First-principles data

Crystal; Symmetry; System; Functional; Remark; Result
CoCuO4; I41md; at 4 GPa; GGA-PBEsol; -; volume change -1.878 %
Al6 Co1 Cu2 Ir1; P-3m1, #164; 33% unlike-species pairs, P-3m1 ordering; HSE; -; computed bandgap 0.00 eV
TaNbS2Te2; P3m1; -; r²SCAN+D3(BJ); -; "crystal density 7.111 g/cm3; average nearest-neighbor distance 2.605 Å; a-axis lattice constant 3.500 Å; c 26.11 Å; average distance from the Nb site to its 6 nearest neighbors 2.573 Å"
La1 Se5; Cmcm, #63; -; optB88-vdW; -; electronic density of states near the Fermi level (within about 0.4 eV) 0.455 states/eV per atom
Fe3 Ni1 Pt1 Ti1; Amm2, #38; -; vdW-DF2; doubtful; "electronic density of states near the Fermi level (within about 0.2 eV) 0.645 states/eV per atom; DOS spin polarization near EF -22.76 %; highest spin magnetic moment among all atomic sites 2.404 μ_B"
I3 Np1; P63/m, #176; -; WC; not the ground state; net magnetic moment μ 1.00 μ_B/atom
Cu1 Ga2 Hf1; Cmcm, #63; -; SevenNet-0 (machine-learned potential); -; atomic volume 15.9 Å^3/atom
Al1 Mn2 Pd3; P4mm, #99; magnetic moments reversed on every other (101) plane; GGA-PBEsol; -; atomic volume 14.1 Å^3/atom
Pd2Zn3; P-3m1; +3% biaxial strain in the (0001) plane, other dimensions held; GGA-PBEsol; -; computed bandgap 0.00 eV
Co6LiZnGa4; I4/mmm; +1% biaxial strain in the (100) plane; GGA-PBEsol; -; "electronic density of states near the Fermi level (within about 0.4 eV) 0.919 states/eV per atom; strain-induced change in total energy 2.443 meV atom⁻¹; average of the two in-plane principal stresses (tension taken as positive) 3.341 GPa"
C2 Cu1 N2 Se2; C2/m, #12; pressurized to 1 GPa; r²SCAN+D4; -; DOS spin polarization near EF -9.56 %
Ca4 Hf1 O8 Pt1; P2/m, #10; under biaxial strain of -4.5% in the (010) plane; r²SCAN; -; computed lowest direct bandgap 1.319 eV